{"formula": "Ru(0001), with a quarter layer of O in hcp hollows (2×2)", "case": "surface Ru atom (bonded to O and 9 Ru, and to 2 C of the adsorbate; 0.9 Å below the adsorbate-free surface's top heavy atom) beside intact adsorbed RuCpEt(CO)2, coverage 0.99 per nm²", "xc": "RPBE ΔSCF on r2SCAN+rVV10 geometries", "remark": "its lab check passed, but had no case like this; at best metastable, as a reacted form is lower", "Ru 3d5/2 XPS peak position on a Fermi-referenced binding-energy scale calibrated with one measured line [eV]": 280.12, "Ru 3d5/2 relative binding energy (substrate line set to zero) [eV]": 0.13}